Computed values

Q: What does rev-vdW-DF2 give for a freestanding sheet of PdSeO3 in P21/m, #11 (2 ML)?
A: The cleavage energy is 0.41 J/m².

Q: What does DFT-r2SCAN give for the (010) face of Pd7Se2 in P21/c, #14 (5.3 Å thick film) (remark: doubtful: it includes the strain energy of another functional's geometry)?
A: The surface energy is 1.00 J/m².

Task: estimate the rev-vdW-DF2 result for HfTaSe2Te2 in Pm.
Answer: density of states within about 0.2 eV of the Fermi level 0.460 states/eV per atom

Task: estimate the revPBE result for the (11-20) face of δ-WN in P-6m2, #187 (7.2 Å thick film).
Answer: density of states within about 0.2 eV of the Fermi level 0.614 states/eV per atom

Task: estimate the DFT-PBEsol result for the (001) face of PtSn4 in Ccce, #68 (12.8 Å thick film).
Answer: surface energy 0.78 J/m²

Task: estimate the r2SCAN+D3(BJ) result for a freestanding sheet of NbWS3Se in Cm, #8 (number of layers: 1).
Answer: cleavage energy 0.44 J/m²

Q: What does optB88-vdW give for a freestanding sheet of NbSSe (at an in-plane biaxial strain of +1%) (remark: doubtful)?
A: The work function is 5.92 eV.

Q: What does DFT-PBEsol give for a substitutional Si impurity at the B site (Si_B) in zircon-type BTaO4 (substitution level 1/6) (remark: doubtful)?
A: The substitution energy is 1.83 eV.

Task: estimate the PBEsol+D3(BJ) result for neutral interstitial H (H_i) in cassiterite (SnO2) (24-atom simulation cell).
Answer: theoretical widest gap near the Fermi level 0.879 eV and theoretical gap between filled and empty levels 0.000 eV
Experimentally, undoped SnO2 (P42/mnm) has a band gap of 3.5 eV (approximate).

Q: What does HSE06@PBE give for ordered Ge0.5Si0.5O2 in C2221, #20?
A: The theoretical band gap is 6.09 eV.

Q: What does DFT (LDA) give for the (001) face of S-phase MgCuAl2 (7.0 Å thick film)?
A: The work function is 4.12 eV.

Q: What does DFT-PBE give for the (001) face of CeFeNiSi in Cmcm, #63 (8.0 Å thick film) (remark: doubtful)?
A: The surface energy is 1.65 J/m².

Q: What does SevenNet-l3i5 (machine-learned potential) give for the (010) face of ordered PtGe0.5Si0.5 in P21/m, #11 (7.3 Å thick film)?
A: The surface energy is 1.05 J/m².

Task: estimate the SevenNet-l3i5 (machine-learned potential) result for the (11-20) face of In2GaAs3 in P3m1, #156 (8.4 Å thick film).
Answer: surface energy 0.42 J/m²

Q: What does DFT-PBE give for a substitutional Si impurity at the Al site (Si_Al) in ScAlO3 in R3c, #161 (substitution level 1/8)?
A: The net spin moment of the cell is 0.999 μB and the largest spin moment on one atom is 0.162 μB.

Q: What does PET-OMAD-S (machine-learned potential) give for a neutral Nb-on-Al antisite (Nb_Al) (next to 8 Al and 4 Ti) in Ti4Nb3Al9 in P4/mmm, #123 (32-atom supercell, referenced to the pure elements)?
A: The formation energy is -0.53 eV.

Q: What does MACE-MPA-0 (machine-learned potential) give for Ta3Nb2C5 in Cm?
A: The formation energy is -0.24 eV per atom.

Task: estimate the DFT-PBEsol result for the (010) face of PtNiGeSi in Pmc21, #26 (5.9 Å thick film).
Answer: mean distance to the nearest neighbour 2.326 Å, distance between the film's outermost nuclei 4.595 Å and shortest distance between two atoms 2.291 Å

Q: What does DFT-PBEsol give for F substituting for O (site 5 of 5) in Al2GeSiO7 in Cm (7.14% F)?
A: The net spin moment of the cell is 1 μB.

Task: estimate the PET-OMAD-S (machine-learned potential) result for ordered Al0.25In0.75As in P-43m, #215.
Answer: volume 26.8 Å³ per atom

Task: estimate the DFT (LDA) result for the (100) face of B3As2Sb in Imm2, #44 (6.9 Å thick film).
Answer: mean distance to the nearest neighbour 2.050 Å, distance between the film's outermost nuclei 5.693 Å and shortest distance between two atoms 2.000 Å

Q: What does PBE+D3 give for a substitutional Si impurity at the N site (Si_N) in Al4AsN3 in P-43m, #215 (substitution level 1/12) (remark: doubtful)?
A: The net spin moment of the cell is 0.255 μB and the largest spin moment on one atom is 0.020 μB.

Task: estimate the DFT-PBE result for CuZnH3 in Pm-3m, #221.
Answer: lattice constant a 3.525 Å, density 5.002 g/cm³, mean distance to the nearest neighbour 1.909 Å and mean distance from Cu to its 12 nearest neighbours 2.493 Å

Task: estimate the DFT-PBEsol result for a neutral Te vacancy (next to 3 Cd and 1 Hg) in CdHgTe2 in P3m1 (36-atom cell, from the pure elements) (remark: doubtful).
Answer: formation energy 1.82 eV

Task: estimate the DFT-r2SCAN result for a substitutional Nb impurity at the Zr site (Nb_Zr) (site 4 of 4) in ordered Hf0.25Zr0.5Ti0.25Si in Pm, #6 (12.5% Nb doping).
Answer: density of states within about 0.4 eV of the Fermi level 0.319 states/eV per atom

Q: What does DFT-PBE give for the (10-10) face of BaCu in P63/mmc, #194 (11.7 Å thick film)?
A: The mean distance to the nearest neighbour is 2.874 Å, the distance between the film's outermost nuclei is 10.20 Å and the shortest distance between two atoms is 2.468 Å.

Task: estimate the DFT (LDA) result for the (010) face of Pb4SnS5 in Immm, #71 (5.8 Å thick film).
Answer: ionization potential 4.37 eV

Q: What does DFT-PBEsol give for CoNi2Sn2S2 in C2/m, #12?
A: The theoretical band gap is 0.00 eV.

Task: estimate the DFT (LDA) result for the (0001) surface of ilmenite-type ZnTiO3 in R-3 (13.8 Å film).
Answer: ionization potential 6.63 eV

Task: estimate the BLYP result for the (11-20) face of TaVC2 in R-3m, #166 (4.6 Å thick film) (remark: doubtful: it includes the strain energy of another functional's geometry).
Answer: surface energy 2.78 J/m²

Task: estimate the DFT-PBEsol result for the (100) face of TiMn2Sn in Ama2, #40 (8.8 Å thick film) (remark: doubtful).
Answer: work function 4.31 eV

Task: estimate the DFT-PBE result for Ru2ZnGe in P4/mmm.
Answer: lattice constant a 3.020 Å, lattice constant c 6.084 Å, density 10.18 g/cm³, mean distance to the nearest neighbour 2.600 Å and mean distance from Ru to its 14 nearest neighbours 2.796 Å